Computed values

Compound  Space group  System  Theory  Remark  Result
a-C:H with 36 at.% H (modeled as C96H54)  -  one triplet O2 molecule, guest in the most stable position of one cell, its centre 2.88 Å from the nearest atom of the empty glass, nearest guest–host pair O–H at 2.67 Å  r2SCAN on r2SCAN+rVV10 geometries  not checked against measurements; the glass is a bond-switching model; the search can miss sites where the gas takes an electron or reacts; another electronic state may be lower  solution energy (from the free gas, negative if bound) -0.12 eV
adsorbate-free CoSi2(111) cut to expose an intact Si-Co-Si sandwich layer  -  Si atom (bonded to 3 C and N) of intact adsorbed SiMe3(NMe2), surface coverage 0.91 nm⁻²  PBEsol ΔSCF on r2SCAN+rVV10 geometries  not checked against measurements; the hole is probably overscreened in this small cell  core-level Si 2p3/2 binding-energy shift (relative to Si bonded to N and 3 C in gaseous SiMe3(NMe2), after adding the adsorbate-free surface's work function) 0.54 eV
aqueous-phase ligand substitution step [Ru(NH3)5(H2O)]²⁺ + NH3 ⇄ [Ru(NH3)6]²⁺ + H2O  -  -  ωB97M-V/SMD//B3LYP-D4 with 12 explicit outer waters plus a DLPNO-CCSD(T) correction found without them  the same calculation in ωB97M-V/SMD missed its lab check; the method's mean absolute error on like measurements is 2.3 log units  log10 of the binding constant at 25 °C 5.5
CH2C(CH2)N(ads) → CH2CN(ads) + CH2(ads) on mixed-terminated (Ni/Si) NiSi(111)  -  -  optB88-vdW//rev-vdW-DF2  the same calculation in rev-vdW-DF2 missed its lab check; the surface itself rearranges  activation barrier from the adsorbed reactant 2.02 eV
zincblende GaN with 25% Lu cation substitution  -  zero pressure, one Ga36Lu12N48 SQS  r2SCAN+rVV10  -  mean Bader charge of Ga 1.62 e; mean Bader charge of Lu 1.93 e; mean Bader charge of N -1.70 e
Ba2MgIr4Ge4  Cmcm  r2SCAN structure, axes b < a < c  hybrid DFT (HSE06)  -  product ρλ of resistivity and mean free path (constant mean free path, along a) 25.5 ×10⁻¹⁶ Ω m²; product ρλ of resistivity and mean free path (constant mean free path, along b) 165 ×10⁻¹⁶ Ω m²; product ρλ of resistivity and mean free path (constant mean free path, along c) 23.9 ×10⁻¹⁶ Ω m²; product ρλ of resistivity and mean free path (constant mean free path, from the conductivity's mean over directions) 34.4 ×10⁻¹⁶ Ω m²
low-density a-InGaZnO4 (ρ = 5.53 g/cm³)  -  O atom (bonded to 2 Ga and 1 Zn; 3.86 Å from the defect) at interstitial H (charge -1; as a hydroxyl; nearest metals Zn at 2.6 Å, In at 2.8 Å, Ga at 2.9 Å, Ga at 2.9 Å and In at 3.1 Å)  LAK on r2SCAN geometries  such values missed their lab check; a learned potential made the glass; it may ionize in a larger cell; metals trap two of the electrons, and in HSE06 such forms are almost never as stable as charge +1; the sign means little, as η is near 1  quadrupole coupling C_Q of ¹⁷O -5.23 MHz
polar Pca2₁ ZrO2 with cation-site fractions of 12.5% La and 12.5% Ta  -  0 GPa, Zr24La4Ta4O64 quasirandom supercell, single configuration, single domain, 1-axis on the long axis, 3-axis on the polarization vector as defined from cubic fluorite  DFT (PBEsol)  not checked against measurements; the polar phase is strongly distorted  elastic constant C44 57 GPa; elastic constant C55 17 GPa; elastic constant C66 61 GPa